DFT results

Formula & System & Method & Remark & ¹⁷O C_Q [MHz] \\
\hline
amorphous InGaZnO$_4$ (a-InGaZnO$_4$) & O atom (bonded to 1 In and 2 Ga at 1.82 to 2.06 Å), non-defective cell, melt-quench realization 3 & HSE06 on r2SCAN geometries & such values missed their lab check; a learned potential made the glass & 4.80 \\